Simulation summary

Crystal, Symmetry, System, Method, Calculated VBM–CBM gap [eV], experimental value
lithium silver telluride LiAgTe, "F-43m, cubic", -, AM05, 0.8, -
PSSc, "P4/nmm, tetragonal", -, PBEsol+SOC, 0.0, -
chalcopyrite CdP2Sn, "I-42d, tetragonal", -, r2SCAN+D3(BJ), 0.9, "band gap = 1.17 eV (chalcopyrite, 298 K, direct)"
ordered GaTe0.25Se0.75, "Pm, monoclinic", -, HSE06+D3(BJ), 1.1, -
hafnium aluminum sulfide HfAlS, "P4/nmm, tetragonal", using the HfGaS cell parameters, r2SCAN-L, 0.0, -
Zn3CdBi2P2N8, P1, -, DFT-HSE06, 2.1, -
ordered HgIn0.5Al0.5Br2, "P1, triclinic", using the Hg2InAlCl4 cell parameters, DFT-HSE06, 1.0, -
Al2In2N3P, "P3m1, trigonal", -, DFT-HSE06, 0.0, -
TaSbO5, P4/nmm, -, HISS+SOC, 5.2, -
intermetallic SrMg2Bi2, "I4/mmm, tetragonal", biaxially strained by -1% in the (001) plane, QSGW, 0.5, -
ordered Sn0.5Ge1.5C, "P3m1, trigonal", under 7.5 GPa, M06-SX, 0.0, -
cadmium mercury beryllium telluride Cd2HgBe2Te5, "R3m, rhombohedral", -, DFT-r2SCAN, 1.1, -
intermetallic CaLaAgCu, "F-43m, cubic", -, HSE12, 0.0, -
ScNi2Si2, Fmmm, -, DFT-PBEsol, 0.0, -
LiGaSeS, I212121, +1.5% biaxial strain in the (001) plane, GW (G₀W₀@HSE06), 4.4, -
barium manganese cobalt antimonide Ba2MnCo3Sb4, "C222, orthorhombic", -, SCAN+rVV10, 0.0, -
alpha-C3Mg2, -, shear strain of +6.75% between the [001] and [010] directions, rSCAN, 2.0, -
intermetallic MoRh2, "Immm, orthorhombic", -, r2SCAN-L, 0.0, "MoRh2 (ε, hexagonal, P63/mmc): band gap = 0 eV (a metal, no gap)"
potassium lead oxide K2Pb2O3, "I2_13, cubic", -, DSH+SOC, 2.4, -
ordered Mg0.8Hg0.2O, "I4/m, tetragonal", -, DFT-HSE06, 2.1, -
intermetallic MgZr3, "I4/mmm, tetragonal", biaxially strained by +1.5% in the (001) plane, DFT-HSE06, 0.0, -
intermetallic AgIn, "P6_3/mmc, hexagonal", -, rSCAN, 0.0, -
barium strontium zirconium oxide Ba5SrZrO8, "Immm, orthorhombic", -, DFT-PBEsol, 2.7, -
rubidium cobalt phosphide RbCo2P2, "I4/mmm, tetragonal", using the CsCo2P2 cell parameters, PBEsol+SOC, 0.0, -
ordered Mg0.4Cd0.6Se0.6Te0.4, "R3m, rhombohedral", under uniaxial strain of -2.4% in the [0001] direction, DFT-PBEsol, 0.4, -
yttrium tungsten oxide YWO4, "Cmmm, orthorhombic", using the ScWO4 cell parameters, DFT-PBEsol, 0.0, -
AsCa2ClMg2Se2, "Imm2, orthorhombic", -, PBE0, 3.0, -
Ca2AuB, R3m, -, DFT-HSE06, 0.0, -
NaBHfO4, I-4, -, HISS, 6.7, -
calcium ruthenium oxide CaRuO4, "I4_1/a, tetragonal", biaxially strained by +1% in the (001) plane, r2SCAN0, 3.3, -
ordered InP0.2As0.8, "I-4m2, tetragonal", -, DFT-HSE06, 0.5, -
lutetium indium tungsten oxide Lu5InWO12, "P1, triclinic", -, DFT-r2SCAN, 3.1, -